Calculated properties

| formula | system | theory | alloy formation energy referenced to the corresponding PdPtSe2S2 and PdPtTe2S2 sheets [meV/atom] |
|---|---|---|---|
| Pt2Pd2TeSe3S4 | two-dimensional (2D) nanosheet | MACE-MPA-0 (machine-learned potential) | -1.565 |